Formula; Space group; System; Method; Mean outward shift of the defect site's first shell of neighbours [Å]; Largest shift of a host atom [Å]
YHfCoAs₂; P6₃mc; As_Co×, 30-atom cell; r2SCAN; 0.045; 0.325
Sc₃Ir₃BGe₂; P31m; B_Ge×, 27-atom cell; r2SCAN; -0.113; 0.136
InGaTe₃; P1; V_Te× (next to 2 Ga and 1 In), 30-atom cell; r2SCAN; -0.692; 1.586
Ga₂Al₂P₃Sb; C2; P_Al×, 32-atom cell; r2SCAN; 0.041; 0.188
Ti2Pt2Cu2InAl; P-4m2; neutral Ti-on-Al antisite, 32-atom cell; r2SCAN; 0.004; 0.131
MgZn₃S₃Te; P3m1; Te_S× (site 3 of 6), 48-atom cell; r2SCAN; 0.235; 0.316
HgZn₂SeTe₂; Pm; V_Te× (site 2 of 4), 24-atom cell; r2SCAN; -0.419; 2.978
Y4Al2O9; P21/c; neutral Y vacancy (site 4 of 4), 60-atom cell; HSE06; 0.213; 0.474
TaSn₂S₄Se₂; P1; V_Sn× (next to 3 S and 3 Se), 36-atom cell; r2SCAN+D3(BJ); 0.074; 0.394
V₁₅Rh; Pm-3m; v_V× (site 1 of 4), 32-atom cell; r2SCAN; -0.188; 0.188
TaWMoP₃; Pmm2; V_Ta× (site 2 of 2), 48-atom cell; r2SCAN; -0.073; 0.088
Ba3LaFe2O9; P-3m1; neutral Ba vacancy (9-fold site), 30-atom cell; r2SCAN; 0.028; 0.138